DFT results

formula & symmetry & system & theory & remark & result \\
\hline
TiN & Fm-3m & Sb migration by the vacancy mechanism, on Ti's site, paired with a vacancy of Ti & PBEsol on r2SCAN geometries & not checked against measurements; activation energies built on it missed their lab check & activation energy for migration in three dimensions 3.88 eV; highest saddle-point energy for solute jumps, relative to the most stable solute–vacancy pair 2.70 eV \\
amorphous indium-gallium oxide (1:5 In:Ga) & - & O atom (bonded to 3 Ga; 3.05 Å from the defect) at interstitial H (charge -1; as H on metal; nearest metals Ga at 1.5 Å, Ga at 2.3 Å, Ga at 2.9 Å, Ga at 3.3 Å and In at 3.4 Å) & r²SCAN & not checked against measurements; a learned potential made the glass; usually not the lowest form at this charge; without the cell's charged background, about 0.2 eV higher per unit of positive charge; with the core hole its sign may differ & O 1s BE shift (initial state only) vs. mean O BE of the defect-free film -0.11 eV; initial-state ΔBE(O 1s) vs. the same atom without the defect -0.14 eV \\
4H-silicon carbide & - & boron–gallium complex (B$_\text{Si}$–Ga$_\text{Si}$), 4H polytype, charge 0, C1 symmetry, local vibrational mode: the highest of 2, mostly of atoms other than the defect's B, in a phonon gap & r²SCAN & its lab check passed, but had no case like this & harmonic vibrational wavenumber 698 cm-1; harmonic wavenumber for a supercell of 96 lattice sites with single-k-point sampling 689 cm-1; ω$_{harm}$ (defect B: ¹¹B → ¹⁰B) 699 cm-1 \\
Ba-substituted perovskite SrTiO$_{3}$ (4 Ba on Sr sites per 8 formula units) & - & one quasi-random cell, (110) film at 0% biaxial strain, space group Cc, pseudocubic axes a ≤ b & LDA & the same calculation in PBEsol on the r2SCAN+rVV10 structure missed its lab check; for one orientation of the dopants & ion-clamped dielectric constant in the a direction 6.33; high-frequency dielectric constant along b 6.33; high-frequency dielectric constant along c 6.32 \\
Zr(NEtMe)4 adsorbed on a free monolayer of h-BN & - & coverage 0.74 per nm², intact & r2SCAN+rVV10 & not checked against measurements & E$_{ads}$ (negative for stable adsorption) -0.79 eV \\
Si0.5Ge0.5(100), with OH on each dimer's Si and H on its Ge, on alternate sides of the row & - & surface Ge atom (bonded to H and 2 Ge, and to Zn of the adsorbate; 1.4 Å below the adsorbate-free surface's top heavy atom) beside reacted ZnEt2 (split into C2H5Zn (on Ge and O) and C2H5 (on Si)), coverage 0.82 per nm² & r2SCAN+rVV10 & one random arrangement of the alloy; other products may be lower & germanium–hydrogen bond length 1.55 Å; minimum Ge–Ge bond length 2.44 Å; longest Ge-Ge bond distance 2.45 Å; Ge(surface)-Zn(adsorbate) bond distance 2.34 Å \\
niobium trialuminide & I4/mmm & B bound to the Nb vacancy, B coordinated by 4 Al and 1 Nb & RPBE on rescaled r2SCAN geometries & not checked against measurements; a site further from the vacancy may bind it more & interstitial B–vacancy binding energy without zero-point correction (positive = attractive) -0.28 eV; E$_{b}$(B–vacancy) for interstitial B (positive = bound, incl. r²SCAN ZPE) -0.24 eV \\
rocksalt magnesia & - & substitutional silver impurity at the magnesium site (Ag$_\text{Mg}$), total magnetization (μB): 2 for q = +1, 1 for q = 0 & HSE & such barriers missed their lab check, and real ones can be far lower & classical thermal barrier for hole capture from the 1D configuration-coordinate model, starting charge state 0 0.09 eV; non-radiative hole-capture barrier by Marcus theory, starting from charge state 0 0.06 eV \\
Al(N(CH3)2)Cl2 adsorbed on Al-terminated Ni2Al3(10-11) & - & - & detailed balance with unit sticking on r2SCAN+rVV10//rev-vdW-DF2 & the same calculation in rev-vdW-DF2 missed its lab check on binding energies & log10 of the rate constant for desorption in s⁻¹ at 200 °C -13.3; log10 of the rate constant for desorption in s⁻¹ at 300 °C -7.8; log10 of the rate constant for desorption in s⁻¹ at 400 °C -4.0 \\
Ir in place of one Pd atom 4.5 Å below the Pd(111) surface & - & - & rev-vdW-DF2 & - & z(Ir) − z(top atoms of clean surface) -4.50 Å; Ir off-centering distance 0.01 Å; distance from the iridium atom to its nearest palladium neighbor 2.72 Å; Ir Bader charge 0.01 e; maximum atomic displacement d$_{max}$ in the host 0.04 Å \\
ferroelectric o-phase (Pca21) ZrO$_{2}$ (001) layer between two grounded W (110) contacts & - & d = 8 cation planes, bcc W electrodes pseudomorphically strained to the film, abrupt single-domain model, fluorite-referenced polarization (cubic reference), per top-interface outermost cation −1/2 O, +1/2 N, polarization facing the top interface & LDA on r2SCAN+rVV10 geometries & not checked against measurements; includes any change in the interface's reconstruction & energy change from the stoichiometric interface (relative to O2 and N2 at 0 K, uncorrected) 1.85 eV per O replaced \\
Ca diffusion along the Σ11 (113)[1$\bar{1}$0] symmetric tilt grain boundary in fcc Rh & - & - & RPBE & the same calculation in r2SCAN missed its lab check & energy penalty for substitutional occupancy by Ca relative to its most stable state there 0.09 eV; energy of substitutional Ca paired with an Rh-site vacancy, relative to the lowest-energy Ca state there 0.00 eV \\
bilayer MoSSe with the Se–Se interface (S–Mo–Se/Se–Mo–S) and AbA BcB stacking & - & P = 4 GPa along the layer normal, ABC notation starting at the bottom, uppercase for anion sites & HSE06 on r2SCAN+rVV10 geometries & not checked against measurements & zone-center VBM energy with the top-side vacuum level set to zero -6.118 eV; VBM weight on layer 1 from the bottom 44 %; VBM weight on layer 2 from the bottom 56 %; CBM energy at the K point referenced to the top-surface vacuum level -4.530 eV; layer 1 contribution to the CBM (layers counted from the bottom) 100 %; layer 2 contribution to the CBM (layers counted from the bottom) 0.00 % \\
hafnium diboride & P6/mmm & H$_\text{i}$ migration, in the (001) plane, along the overall fastest direction, excluding tunneling, 1 bar H$_{2}$ atmosphere, hypothetical dilute solution without compound formation & r2SCAN + harmonic transition-state theory & not checked against measurements & log10 permeability in atoms/(m·s) at 100 °C -13.2; log10 permeability in atoms/(m·s) at 400 °C 1.0; log10 permeability in atoms/(m·s) at 800 °C 7.5 \\
amorphous gallium-zinc oxide (2:1 Ga:Zn) & - & O atom (neighbours Ga at 1.84 Å (which has 5 O), Ga at 1.89 Å (5 O), Zn at 1.94 Å (5 O)), defect-free quenched configuration #5, spectral broadening 1 eV, measured ZnO peak used as the energy calibration standard & LAK with a full core hole on r2SCAN geometries & such values missed their lab check; a learned potential made the glass & photon energy at which the O K-edge absorption cross section first reaches 0.25 Mb 532.52 eV; center of mass of the O K-edge XAS spectrum between 528 and 548 eV 538.80 eV; O K-edge NEXAFS peak position (1st of 3) 534.5 eV; O K-edge photoabsorption peak location (no. 2 of 3) 538.3 eV; energy position of peak 3 of 3 in the O K-edge absorption spectrum 543.2 eV \\
amorphous 5:1:3 indium-gallium-zinc oxide & - & O atom (bonded to 2 In and 2 Zn; 3.09 Å from the defect) at interstitial H (charge -1; as a hydroxyl; nearest metals In at 2.3 Å, Zn at 2.5 Å, In at 2.5 Å, In at 2.7 Å and Zn at 3.0 Å) & LAK on r2SCAN geometries & such values missed their lab check; a learned potential made the glass; metals trap two of the electrons, and in HSE06 such forms are almost never as stable as charge +1; includes a lasting rearrangement of the glass & nuclear quadrupole coupling constant C_Q of ¹⁷O -1.20 MHz \\